Simulation summary

HSE06-D3(BJ)//r2SCAN+rVV10 run on clean Si(001)-2×1, strained by −3.0% in its plane, neutral C atom on Si's site, 2.22 nm² surface cell (remark: r2SCAN+rVV10 missed its lab check) finished: segregation energy from the ninth atomic layer to the top atomic layer (negative if favourable) = -0.45 eV, segregation energy from the ninth atomic layer to the second atomic layer (negative if favourable) = -0.12 eV, segregation energy from the ninth atomic layer to the third atomic layer (between the dimer rows) (negative if favourable) = 0.36 eV, segregation energy from the ninth atomic layer to the fourth atomic layer (between the dimer rows) (negative if favourable) = 0.29 eV, segregation energy from the ninth atomic layer to the fourth atomic layer (under a dimer row) (negative if favourable) = -0.62 eV, segregation energy from the ninth atomic layer to the sixth atomic layer (negative if favourable) = -0.05 eV